Simulation summary

We ran r2SCAN on cubic SrCu3Sn4O12 [Im-3] and found that its magnitude of the spin contribution to the copper magnetic moment in the presence of SOC is 0.67 μB and its net spin magnetic moment including spin–orbit interaction is 2.99 μB per formula unit.
When Fe3Rh2Pt3 [Immm] is calculated with r2SCAN, the magnitude of the spin contribution to the iron magnetic moment in the presence of SOC is 3.36 μB, the magnitude of the spin contribution to the rhodium magnetic moment in the presence of SOC is 0.69 μB, the magnitude of the spin contribution to the platinum magnetic moment in the presence of SOC is 0.39 μB and the net spin magnetic moment including spin–orbit interaction is 12.23 μB per formula unit.
We ran r2SCAN on orthorhombic TiV6W5 [Immm] and found that its magnitude of the spin contribution to the titanium magnetic moment in the presence of SOC is 0.31 μB and its net spin magnetic moment including spin–orbit interaction is 1.04 μB per formula unit.
When Sr2ZnOsO6 double perovskite is calculated with r2SCAN, the magnitude of the spin contribution to the osmium magnetic moment in the presence of SOC is 0.86 μB and the net spin magnetic moment including spin–orbit interaction is 1.91 μB per formula unit.
We ran r2SCAN on tetragonal Pd12PtCu3 [P4/mmm] and found that its magnitude of the spin contribution to the platinum magnetic moment in the presence of SOC is 0.20 μB and its net spin magnetic moment including spin–orbit interaction is 1.27 μB per formula unit.
We ran r2SCAN on CaTi2IrO8 [Cmmm] and found that its magnitude of the spin contribution to the iridium magnetic moment in the presence of SOC is 0.78 μB.
We ran r2SCAN on trigonal Fr3Ag2F9 [P-3m1] and found that its magnitude of the spin contribution to the silver magnetic moment in the presence of SOC is 0.75 μB.
We ran r2SCAN on monoclinic BaCuOsO5 [C2/c] and found that its magnitude of the spin contribution to the osmium magnetic moment in the presence of SOC is 0.16 μB.